γ-GaSe [R3m, no. 160], Al dopant on a Se site (AlSe) (site 2 of 2), site fraction 1/14 / DFT-LDA (remark: doubtful: it includes the strain energy of another functional's geometry) / substitution energy 3.38 eV
L12 TaRh3 [Pm-3m], Na substituting for Ta, 1 in 8 / DFT (PBEsol) / substitution energy 3.95 eV
orthorhombic Pb4SnS3Se2 [Imm2, no. 44], Ag dopant on a Pb site (AgPb) (site 4 of 4), site fraction 1/12 / DFT-LDA / substitution energy 1.25 eV
chalcopyrite CuGaTe2, Bi dopant on a Ga site (BiGa), site fraction 1/8 / SevenNet-0 (machine-learned potential) / substitution energy 0.93 eV
rhombohedral Sc2Se3 [R-3m, no. 166], Br dopant on a Se site (BrSe) (6-fold site), site fraction 1/21 / r2SCAN+D3(BJ) / substitution energy 1.04 eV
fcc Au, substitutional Y dopant (YAu), site fraction 1/27 / PET-MAD-S 1.6 (machine-learned potential) / substitution energy -2.72 eV
trigonal Ba5V5O14 [P-3m1, no. 164], Br dopant on an O site (Br_O) (2-fold site), site fraction 1/14 / WC (remark: doubtful: it includes the strain energy of another functional's geometry) / substitution energy 3.34 eV
monoclinic YNiAu [P21/c, no. 14], In dopant on an Au site (InAu), site fraction 1/8 / DFT-LDA (remark: doubtful: it includes the strain energy of another functional's geometry) / substitution energy 0.44 eV
orthorhombic Zr3IrN [Cmcm, no. 63], Hf dopant on a Zr site (HfZr) (15-fold site), site fraction 1/18 / DFT (PBEsol) / substitution energy -0.06 eV
tetragonal Co4Ga3Ge [P4/mmm, no. 123], Ni dopant on a Co site (NiCo) (8-fold site), site fraction 1/16 / SevenNet-l3i5 (machine-learned potential) / substitution energy -0.14 eV
orthorhombic Au7ZnIn2Sb2 [Fmmm, no. 69], Ni dopant on an Au site (NiAu) (6-fold site), site fraction 1/14 / r2SCAN+rVV10 / substitution energy 0.25 eV
monoclinic CuAlSeTe [Cc, no. 9], Cl dopant on a Te site (ClTe), site fraction 1/8 / DFT (PBEsol) (remark: doubtful) / substitution energy 0.72 eV
tetragonal Mn2PtGe [P4/mmm, no. 123], In dopant on a Ge site (InGe), site fraction 1/8 / optB88-vdW (remark: doubtful: it includes the strain energy of another functional's geometry) / substitution energy 0.43 eV
TiVAl2 [P4/mmm], Nb substituting for Ti, 1 in 9 / r2SCAN+D3(BJ)-ATM / substitution energy 0.15 eV
hexagonal MgCo6P4 [P-6m2, no. 187], C dopant on a P site (CP) (9-fold site), site fraction 1/12 / BEEF-vdW / substitution energy 2.87 eV
Sr2AgGa4Ge3 [C222], As substituting for Ge (4-fold site), 1 in 9 / SCAN (remark: doubtful: it includes the strain energy of another functional's geometry) / substitution energy -0.04 eV